Computed values

r²SCAN+rVV10 gives (cyclopentadienyl)tris(dimethylamido)hafnium adsorbed on a full inhibitor layer of C6H6 (bound by C6H6 → C6H5* + ½ H2; 2.7 per nm²), less one molecule per cell, on clean (110) surface of tungsten (surface cell area 1.48 nm²) a nearest-neighbor distance from the molecule's C to surface W of 2.15 Å, a z-position of the precursor Hf relative to the top heavy atom of the undisturbed layer of 1.8 Å and a Q<sub>Bader</sub>(adsorbate) of -1.11 e.